{"formula": "single Ru adatom at an A step (with a square microfacet) of Cu(111)", "xc": "RPBE", "remark": "the same calculation in r2SCAN+rVV10 missed its lab check on metal adatoms; the adatom is metastable, as it's lower once it enters or rearranges the surface", "adsorption energy at the step's foot, from the free atom (negative if bound) [eV]": -3.708}